First-principles data

* a-SiO$_{2}$ (4.1 OH/nm²), band of the bend of OH bonded to Si (the highest in wavenumber of 3 such; one mode per cell) at the reacting site after the step O-H* + SiH3(NiPr2) → O-SiH3* + HNiPr2, lateral cell size 1.5 nm²: rev-vdW-DF2 (remark: not checked against measurements; one small patch, and a learned potential made the glass; the product may have lower forms) infrared intensity per cell for polarization perpendicular to the surface 22 km/mol
* otherwise H-covered Si(110), band of the bend of SiH bonded to three Si (4 modes per cell) at the reacting site before the step SiH3* → SiH* + H2(g) (at two bonded surface atoms (Ge-SiH3 and Ge-H)), 1.3 nm² cell: r2SCAN+rVV10 (remark: not checked against measurements; this method's intensities are noisy on Si and Ge, and weak ones by twofold or more) infrared intensity per cell for polarization perpendicular to the surface 2.7 km/mol